Computed values

1. GaInCa (P-6m2): r2SCAN Ca-3d N(EF) per eV per Ca atom 0.11, In-5s N(EF) per eV per In atom 0.016, In-5p N(EF) per eV per In atom 0.063, Ga-4s N(EF) per eV per Ga atom 0.018, Ga-4p N(EF) per eV per Ga atom 0.069